First-principles data

With r²SCAN+rVV10, we obtain for a single phosphorus atom on the (111) face of silver a d(ad–Ag), shortest, most stable site of 2.41 angstrom, a vertical distance above the outermost atom of the clean surface, at the minimum-energy site of 1.67 angstrom, a net atomic charge from Bader analysis at the most stable site of -0.27 e, an adatom local spin magnetic moment, magnitude, by Hirshfeld analysis at the energetically most favorable site of 0.00 Bohr magnetons and a hcp-hollow energy minus fcc-hollow energy of 0.083 eV.